{"formula": "silver gallium oxide", "sg": "I-42d, no. 122", "xc": "PBEsol", "remark": "doubtful: the cell is unstable against strain in DFT", "elastic constant C11 [GPa]": 125.3, "elastic constant C12 [GPa]": 145.2, "elastic constant C13 [GPa]": 104.6, "elastic constant C33 [GPa]": 113.8, "elastic constant C44 [GPa]": -26.31}
{"formula": "sodium tellurate", "sg": "I4/mmm, no. 139", "xc": "HSE06", "formation energy from the elements [eV atom⁻¹]": -1.33, "observed": "Na2TeO4 (phase not stated): formation enthalpy = -313 kcal/mol (298 K)"}
{"formula": "Al2As3B", "sg": "Imm2, no. 44", "case": "(100) plane strained biaxially by -0.5%", "xc": "HSE03", "calculated direct band gap [eV]": 1.601, "strain energy per atom [meV per atom]": 0.687, "average in-plane normal stress (+ tensile, − compressive) [GPa]": -1.118}
{"formula": "ScRhFeCd", "sg": "I-4m2", "xc": "HSE12s", "remark": "doubtful: it relaxed to a cell whose proportions differ from the given one's by over 8%", "calculated bandgap energy [eV]": 0.00}
{"formula": "AgBiOSe", "sg": "P4/nmm, no. 129", "case": "(110)-plane biaxial strain: +3%, cell clamped out of plane", "xc": "MN12-SX", "calculated direct band gap [eV]": 1.069}
{"formula": "AuCsTe2Zn", "sg": "Cmme, no. 67", "xc": "HSE06", "formation energy from the elements [eV atom⁻¹]": -0.72}
{"formula": "Au2V", "sg": "Immm, no. 71", "xc": "PBEsol", "remark": "not the ground state", "lowest q = 0 optical phonon frequency ν_opt (minus sign if imaginary) [cm^-1]": 119.4}
{"formula": "Ba3Lu2O7", "sg": "I4/mmm", "case": "at 3 GPa", "xc": "SG4", "density of electronic states g(E) within roughly 0.4 eV on either side of the Fermi level [states/eV per atom]": 0.839}
{"formula": "Ge4SSe2Te", "sg": "Cmmm, no. 65", "xc": "PBEsol", "lowest q = 0 optical phonon frequency ν_opt (minus sign if imaginary) [cm^-1]": -88.29}
{"formula": "ZrTi4Mn", "sg": "P-1", "xc": "PET-OMat-S (machine-learned potential)", "atomic volume [Å³ per atom]": 16.9}
{"formula": "AuF6Sc", "sg": "R-3, no. 148", "xc": "PBEsol", "remark": "doubtful", "density of electronic states g(E) within roughly 0.2 eV on either side of the Fermi level [states/eV per atom]": 1.013}
{"formula": "Ge7Pb", "sg": "Pmm2, no. 25", "xc": "r2SCAN", "density [g/cm3]": 5.971, "mean nearest-neighbour distance [Å]": 2.493, "cell parameter a [Å]": 4.109, "b [Å]": 8.264, "cell length c [Å]": 5.861, "mean distance between the lead site and the 4 closest atoms [Å]": 2.679}